Calculated properties

Within DFT (r2SCAN), O-deficient site (V_O) with 2 H added, close to the a-SiO₂/a-InGaZnO₄ interface (d_int = 2.2 Å (in a-InGaZnO₄, from interface #2)) (remark: one site in one model; the defect moves or rebonds away from this site; an unsure charge correction; a lower structure may be missing; the passivant doesn't stay bonded at the defect; a nearby site is lower; a lower state of another sort isn't counted; includes a wider rearrangement of the stack; not checked against measurements) is found to have a binding energy (positive if bound) relative to 2 separate atoms of interstitial H 6.0 Å into the amorphous InGaZnO4 (Fermi level at the VBM of amorphous InGaZnO4) of 0.00 eV, a binding energy (positive if bound) relative to 2 separate atoms of interstitial H 6.0 Å into the amorphous InGaZnO4 (Fermi level at mid-gap of amorphous InGaZnO4) of 0.00 eV and a binding energy (positive if bound) relative to 2 separate atoms of interstitial H 6.0 Å into the amorphous InGaZnO4 (Fermi level at the CBM of amorphous InGaZnO4) of 0.00 eV.